Calculations on Cs2LiAlH6 (Fm-3m, cubic) (constrained to the Rb2LiAlH6 lattice) with TASK yield a photon energy at which the absorption coefficient reaches 10 μm⁻¹ of 6.389 eV, a reflectance R at λ = 589 nm of 8.744 %, an index of refraction n for 589 nm light of 1.840, an extinction coefficient k at 589 nm of 0.000, an index of refraction n for 193 nm light of 2.858 and an extinction coefficient k at 193 nm of 0.188.
With r²SCANh, we obtain for Au2ZnSnS4 (I-42m) a calculated E_gap of 0.23 eV.